CaPtP (P-6m2), (11-20) facet, 16.1 Å film by DFT-r2SCAN → surface energy 1.3 J/m2